First-principles data

formula  case  method  remark  shortest bond length C-O [Å]  longest bond length C-O [Å]  bond length C-C [Å]  height above the adsorbate-free surface's top heavy atom [Å]
pristine (1-102) facet of α-phase Al2O3  C atom (in C2H3O2; bonded to 2 O and C) of reacted acetic acid (split into C2H3O2 (on Al) and H (on O)), at a coverage of 0.82/nm²  r²SCAN+rVV10  other products may be lower  1.26  1.28  1.49  2.0